Crystal, Space group, Method, Remark, Structural energy difference relative to the Pmmn form [meV atom⁻¹]
Au2InSn, "R-3m, rhombohedral", optB88-vdW, doubtful: it includes the strain energy of another functional's geometry, 48.06
MgZnO2, R-3m, WC, doubtful: it includes the strain energy of another functional's geometry, 1.31
Cu2InSn, "Amm2, orthorhombic", rVV10, doubtful: it includes the strain energy of another functional's geometry, 26.08